glassy InGaZnO4, In atom (neighbours O at 2.06, 2.07, 2.12, 2.17, 2.34 and 2.55 Å; nearest metal Ga at 2.89 Å; 3.3 Å from the defect) at interstitial H (charge 0; as H on metal; nearest metals Zn at 1.8 Å, Zn at 2.3 Å, In at 3.2 Å, Ga at 3.2 Å and In at 3.3 Å) by DFT (r2SCAN) (remark: a learned potential made the glass; the structure isn't a minimum in HSE06; this form is never the stable one in HSE06) => s-like net spin within the atom's PAW radius -0.001 electrons, p component of the local spin magnetization in the PAW sphere -0.001 electrons, net spin of d character in the atom's projector augmented-wave sphere 0.000 electrons
amorphous indium zinc oxide with an atomic In:Zn ratio of 2:1, In atom (neighbours O at 2.04, 2.10, 2.12, 2.21 and 2.24 Å; nearest metal In at 3.21 Å; 3.35 Å from the defect) at an O vacancy holding two H (charge +1; as two H on metals; the missing O was bonded to 3 In and 1 Zn; nearest metals In at 2.2 Å, In at 2.2 Å, In at 2.5 Å, Zn at 2.6 Å and In at 3.3 Å) by DFT (r2SCAN) (remark: a learned potential made the glass; the structure isn't a minimum in HSE06; this form is never the stable one in HSE06) => s-like net spin within the atom's PAW radius 0.000 electrons, p component of the local spin magnetization in the PAW sphere 0.003 electrons, net spin of d character in the atom's projector augmented-wave sphere 0.002 electrons
glassy Ga2O3, O atom (neighbours Ga at 1.87 Å (which has 4 O), Ga at 1.87 Å (4 O), Ga at 1.88 Å (3 O); 2.98 Å from the defect) at an O vacancy (charge +1; the missing O was bonded to 3 Ga; nearest metals Ga at 1.9 Å, Ga at 2.2 Å, Ga at 2.3 Å, Ga at 3.3 Å and Ga at 3.4 Å) by LAK on r²SCAN geometries (remark: a learned potential made the glass; this form is never the stable one in HSE06) => s-like net spin within the atom's PAW radius 0.008 electrons, p component of the local spin magnetization in the PAW sphere 0.059 electrons
amorphous Ga-Zn oxide (Ga:Zn = 1:5), O atom (neighbours Ga at 1.81 Å (which has 3 O), Zn at 1.94 Å (4 O), Zn at 2.02 Å (4 O); 2.66 Å from the defect) at an O vacancy (charge +1; the missing O was bonded to 2 Ga and 1 Zn; nearest metals Ga at 1.4 Å, Ga at 1.7 Å, Zn at 2.6 Å, Zn at 3.1 Å and Zn at 3.2 Å) by LAK on r²SCAN geometries (remark: a learned potential made the glass; the structure isn't a minimum in HSE06; this form is never the stable one in HSE06) => s-like net spin within the atom's PAW radius 0.005 electrons, p component of the local spin magnetization in the PAW sphere 0.099 electrons
amorphous In-Ga-Zn oxide (In:Ga:Zn = 1:4:1), In atom (neighbours O at 2.06, 2.14, 2.24, 2.24 and 2.63 Å; nearest metal Ga at 3.01 Å; 1.98 Å from the defect) with the most spin in its sphere at an O vacancy (charge +1; the missing O was bonded to 1 In, 1 Ga and 1 Zn; nearest metals Ga at 1.7 Å, In at 2.0 Å, Zn at 2.5 Å, Ga at 3.2 Å and Ga at 3.5 Å) by HSE06 on r²SCAN geometries (remark: a learned potential made the glass; this form is never the stable one in HSE06) => s-like net spin within the atom's PAW radius 0.074 electrons, p component of the local spin magnetization in the PAW sphere 0.065 electrons, net spin of d character in the atom's projector augmented-wave sphere 0.013 electrons
a-In–Ga–Zn–O with cation ratio In:Ga:Zn = 2:1:3, O atom (neighbours Zn at 1.94 Å (which has 3 O), Zn at 2.02 Å (4 O), Zn at 2.16 Å (5 O), In at 2.24 Å (6 O); 2.77 Å from the defect) at interstitial H (charge 0; as H on metal; nearest metals Zn at 1.7 Å, Zn at 1.7 Å, Zn at 2.6 Å, Zn at 2.8 Å and Zn at 3.1 Å) by DFT (r2SCAN) (remark: a learned potential made the glass; this form is never the stable one in HSE06) => s-like net spin within the atom's PAW radius 0.002 electrons, p component of the local spin magnetization in the PAW sphere 0.113 electrons
amorphous In-Ga-Zn oxide (In:Ga:Zn = 1:1:2), H atom (neighbours Zn at 1.64 Å (which has 3 O), Zn at 1.84 Å (4 O); nearest O at 2.31 and 2.56 Å) at an O vacancy holding one H (charge 0; as H on metal; the missing O was bonded to 1 In, 1 Ga and 2 Zn; nearest metals In at 2.0 Å, In at 2.0 Å, Zn at 2.1 Å, Ga at 2.6 Å and Zn at 3.3 Å) by LAK on r²SCAN geometries (remark: a learned potential made the glass; it may ionize in a larger cell; this form is never the stable one in HSE06) => s-like net spin within the atom's PAW radius 0.003 electrons
amorphous indium gallium oxide with an atomic In:Ga ratio of 1:2, Ga atom (neighbours O at 1.82, 1.82 and 1.86 Å; nearest metal In at 2.82 Å; 1.54 Å from the defect) at an O vacancy (charge +1; the missing O was bonded to 1 In and 2 Ga; nearest metals Ga at 1.5 Å, Ga at 2.1 Å, In at 2.2 Å, Ga at 3.4 Å and Ga at 3.4 Å) by DFT (r2SCAN) (remark: a learned potential made the glass; this form is never the stable one in HSE06) => s-like net spin within the atom's PAW radius 0.042 electrons, p component of the local spin magnetization in the PAW sphere 0.084 electrons, net spin of d character in the atom's projector augmented-wave sphere 0.015 electrons